Q: What does r2SCAN+rVV10 give for the etch step (*Si)2SiF2 + F(g) → (*Si)SiF3 + *Si• (F• breaking the Si-Si back bond; once the site has reacted with 1 HF) on Si(100)-(2×1):H with one H on each dimer atom (surface unit cell of 1.18 nm²) (remark: the path was followed in a higher electronic state)?
A: The d(Si–F) of the new bond in the product is 1.59 angstrom.

Q: What does r2SCAN+rVV10 give for the etch step (*O)3Si(OCH3) + HF(g) + H2O(g) → (*O)3SiF + CH3OH(g) + H2O(g) (HF replacing OCH3, with H2O as the proton's relay) on (101) surface of α-cristobalite SiO2 with a single-silanol density of 4.9 nm⁻² (1.63 nm² supercell)?
A: The newly formed Si–F bond distance in the product state is 1.57 angstrom.